Ni3Sn4 (R-3m), (0001) surface, 8.7 Å film | BEEF-vdW | electronic density of states near the Fermi level (within about 0.2 eV) 0.621 states/eV per atom